Calculations on P63/mmc PdTe(10-11) on P63mc CdSe(10-10) with r2SCAN+rVV10 (remark: this method failed a lab check: work of separation) yield a work of separation of 0.60 J/m². Calculations on β-Ta$_2$N(11$\bar{2}$$\bar{1}$) with a TiSi$_2$(010) [Cmcm] overlayer with r2SCAN+rVV10 yield a work of separation of 3.64 J/m², a closest atomic contact across the interface of 2.49 Å and a ΔΦ (TiSi$_2$ relative to Ta$_2$N) of -0.08 eV. With r2SCAN+rVV10, we obtain for cubic HfO$_2$(110) with a cubic NbRuSb(110) overlayer a work of separation of 1.97 J/m², a closest atomic contact across the interface of 1.96 Å and a potential step due to the interface dipole of 1.37 eV. Calculations on cubic CuBr(110) with a cubic Si(110) overlayer with r2SCAN+rVV10 yield a work of separation of 1.27 J/m², a minimum atom–atom separation across the interface of 2.22 Å and an interface dipole barrier of -0.01 eV. With r2SCAN+rVV10, we obtain for Pnnm In4Te3(100) on Pnma GeSe(100) a work of separation of 0.50 J/m², a closest atomic contact across the interface of 2.77 Å and a potential step due to the interface dipole of 0.42 eV. With r2SCAN+rVV10, we obtain for hexagonal WC(10$\bar{1}$0) with a tetragonal YSi$_2$(001) overlayer a work of separation of 3.60 J/m², a closest atomic contact across the interface of 1.90 Å and a ΔΦ (YSi$_2$ relative to WC) of -0.90 eV. Calculations on orthorhombic BaSiN$_2$(010) with a hexagonal Nb$_4$AlC$_3$(0001) overlayer with r2SCAN+rVV10 (remark: this method failed a lab check: work of separation) yield a work of separation of 0.65 J/m². Calculations on Im-3m Ta(110) on P213 ZrOS(110) with r2SCAN+rVV10 (remark: this method failed a lab check: work of separation) yield a work of separation of 2.53 J/m². Calculations on I-42m NiSi3P4(102) on F-43m ZnS(110) with r2SCAN+rVV10 yield a work of separation of 1.37 J/m², a closest atomic contact across the interface of 2.23 Å and a potential step due to the interface dipole of 0.77 eV. Calculations on tetragonal InGaP$_2$(112) [zincblende (110)] with a cubic Ir(100) overlayer with r2SCAN+rVV10 (remark: this method failed a lab check: work of separation) yield a work of separation of 3.96 J/m². With r2SCAN+rVV10, we obtain for P63/mmc Cr2AlC(0001) on P-3m1 La2O3(0001) (remark: this method failed a lab check: work of separation) a work of separation of 2.02 J/m². Calculations on I4/mcm CuAl2(110) on Pmmn Cu3Al(001) with r2SCAN+rVV10 yield a work of separation of 2.90 J/m², a closest atomic contact across the interface of 2.43 Å and a ΔΦ (CuAl$_2$ relative to Cu$_3$Al) of -0.40 eV. With r2SCAN+rVV10, we obtain for rhombohedral SrZrN$_2$(10$\bar{1}$4) with a hexagonal Cr$_2$AlC(0001) overlayer (remark: this method failed a lab check: work of separation) a work of separation of 2.24 J/m². With r2SCAN+rVV10, we obtain for rhombohedral SnSb$_2$Te$_4$(0001) with a cubic LaSe(100) overlayer (remark: this method failed a lab check: work of separation) a work of separation of 0.77 J/m². With r2SCAN+rVV10, we obtain for I4/mmm SrGa4(112) on Amm2 BaTiO3(100) (remark: this method failed a lab check: work of separation) a work of separation of 1.09 J/m². Calculations on monoclinic ZrO$_2$(110) with a hexagonal WS$_2$(0001) overlayer with r2SCAN+rVV10 yield a work of separation of 0.49 J/m², a closest atomic contact across the interface of 2.83 Å and a potential step due to the interface dipole of -0.20 eV. With r2SCAN+rVV10, we obtain for cubic Cs$_2$PbCl$_6$(100) with an orthorhombic Bi$_2$TeO$_6$(010) overlayer a work of separation of 0.32 J/m², a closest atomic contact across the interface of 2.85 Å and a potential step due to the interface dipole of 1.25 eV. Calculations on hexagonal Tc(10$\bar{1}$0) with a cubic TiC(100) overlayer with r2SCAN+rVV10 yield a work of separation of 3.82 J/m², a closest atomic contact across the interface of 2.11 Å and a ΔΦ (TiC relative to Tc) of 0.04 eV. Calculations on rhombohedral MoS$_2$(0001) with a tetragonal BiOF(001) overlayer with r2SCAN+rVV10 yield a work of separation of 0.37 J/m², a closest atomic contact across the interface of 3.06 Å and a potential step due to the interface dipole of 0.14 eV. Calculations on a TiN(001)/ZnF$_2$(110) (rutile type) stack with r2SCAN+rVV10 (remark: this method failed a lab check: a work of adhesion's change between two substrates) yield a work of separation of 0.98 J/m², an adhesion energy W$_{ad}$ (capped at twice the metal's surface energy) of 0.98 J/m² and a Young's contact angle of 117 deg. Calculations on tetragonal AgInS$_2$(110) with a tetragonal AlInP$_2$(112) [zincblende (110)] overlayer, lattice match 2 with r2SCAN+rVV10 yield a work of separation of 1.55 J/m², a minimum atom–atom separation across the interface of 2.28 Å and an interface dipole barrier of -0.20 eV. With r2SCAN+rVV10, we obtain for orthorhombic SrCaSi(001) with a tetragonal TiAlN$_2$(001) [rock salt (100)] overlayer (remark: this method failed a lab check: work of separation) a work of separation of 0.89 J/m². Calculations on Fd-3m LaRh2(110) on Fd-3m La2Zr2O7(110) with r2SCAN+rVV10 (remark: this method failed a lab check: work of separation) yield a work of separation of 1.31 J/m². Calculations on I4/mmm TiGa3(112) on Cmcm ZrSi2(010) with r2SCAN+rVV10 yield a work of separation of 3.15 J/m², a closest atomic contact across the interface of 2.66 Å and a ΔΦ (TiGa$_3$ relative to ZrSi$_2$) of -0.19 eV. With r2SCAN+rVV10, we obtain for cubic AlAs(110) with a tetragonal Hf$_3$Si$_2$(110) overlayer (remark: this method failed a lab check: work of separation) a work of separation of 2.54 J/m². With r2SCAN+rVV10, we obtain for tetragonal AlInAs$_2$(001) [zincblende (100)] with a monoclinic GaTe(20$\bar{1}$) overlayer a work of separation of 0.23 J/m², a closest atomic contact across the interface of 3.41 Å and a potential step due to the interface dipole of -0.31 eV. With r2SCAN+rVV10, we obtain for a K(110)/MoB(110) (α-MoB type) stack a work of separation of 1.20 J/m², an adhesion energy W$_{ad}$ (capped at twice the metal's surface energy) of 0.26 J/m², a Young's contact angle of 0 deg and an interfacial spacing d of 2.45 Å. With r2SCAN+rVV10, we obtain for P21 HfZrO4(001) [ferroelectric hafnia (100)] on Pm-3m Ca3SnO(100) a work of separation of 1.28 J/m², a closest atomic contact across the interface of 2.09 Å and a potential step due to the interface dipole of 2.06 eV. With r2SCAN+rVV10, we obtain for orthorhombic Te$_2$SO$_7$(110) with a trigonal Ta$_2$C(01$\bar{1}$1) overlayer (remark: this method failed a lab check: work of separation) a work of separation of 2.46 J/m². With r2SCAN+rVV10, we obtain for trigonal Cs$_2$PtC$_2$(10$\bar{1}$0) with a L12 ScRh$_3$(110) overlayer (remark: this method failed a lab check: work of separation) a work of separation of 0.75 J/m². Calculations on tetragonal AlGaAs$_2$(100) [zincblende (110)] with a tetragonal Sn(100) overlayer with r2SCAN+rVV10 (remark: this method failed a lab check: work of separation) yield a work of separation of 0.77 J/m². Calculations on cubic La$_2$O$_3$(110) with a cubic SrF$_2$(110) overlayer with r2SCAN+rVV10 yield a work of separation of 1.58 J/m², a closest atomic contact across the interface of 2.42 Å and a potential step due to the interface dipole of 0.13 eV.